DFT results

Q: What does r²SCAN give for YZrAs2 in P63/mmc?
A: The density is 6.08 g/cm³, the energy above competing phases is 34 meV/atom, the cohesive energy is 5.43 eV/atom and the states at Fermi level is 0.27 per eV per atom.

Q: What does r²SCAN+rVV10 give for AgCO$_{2}$ in P2$_{1}$/c?
A: The density is 5.42 g/cm³, the energy above competing phases is 174 meV/atom and the cohesive energy is 4.99 eV/atom.